surface decomposition of Al(CH3)ClF* to Al(CH3)Cl* + F* on the Al termination of Al3Ti(110) by harmonic transition-state theory on optB88-vdW//rev-vdW-DF2 (remark: the same calculation in rev-vdW-DF2 missed its lab check on barriers) → log10 of the forward rate constant in s⁻¹ (200 °C) 6.9, log10 of the forward rate constant in s⁻¹ (300 °C) 8.0, log10 of the forward rate constant in s⁻¹ (400 °C) 8.7, log10 of the backward rate constant in s⁻¹ (300 °C, per site at unit coverages) 11.5, log10 of the reaction probability per collision from the gas (300 °C) 0.0
BO* dissociation to B* and O* on the Ni/Si-terminated NiSi(111) surface by harmonic transition-state theory on rev-vdW-DF2 (remark: this method missed its lab check on barriers; the barrier may be too low, as DFT didn't follow the whole path) → log10 of the forward rate constant in s⁻¹ (200 °C) -1.1, log10 of the forward rate constant in s⁻¹ (300 °C) 1.4, log10 of the forward rate constant in s⁻¹ (400 °C) 3.2, log10 of the backward rate constant in s⁻¹ (300 °C, per site at unit coverages) 1.5